Computed values

Formula; Space group; Case; Method; N(E) within ~0.2 eV of EF [states/eV per atom]
TiSeTe; P3m1; sheet, 5 layers; DFT (LDA); 0.433